First-principles data

W2Ni (Fm-3m, No. 225) by WC -> density of states within about 0.2 eV of the Fermi level 1.220 states/eV per atom
Pt2GeSi (Pmn21, No. 31), +1.5% (010) biaxial strain, out-of-plane dimension fixed by AM05 -> density of states within about 0.2 eV of the Fermi level 0.260 states/eV per atom
YTe (P-6m2), +2.25% biaxial strain in the (0001) plane by PBE -> density of states within about 0.2 eV of the Fermi level 1.399 states/eV per atom, mean Fermi velocity 2.589 10⁵ m/s, energy relative to the unstrained cell 8.488 meV/atom, mean in-plane stress, positive in tension 2.066 GPa
β-CdAu by LDA -> density of states within about 0.2 eV of the Fermi level 0.243 states/eV per atom, mean Fermi velocity 15.42 10⁵ m/s, shear modulus (Hill average) 17.16 GPa, Young's modulus (Hill average) 49.38 GPa, elastic constant C11 134.9 GPa, elastic constant C12 134.0 GPa [experiment: C11 90.3 GPa (bcc, ordered, single crystal), C12 82.9 GPa (bcc, ordered, single crystal)]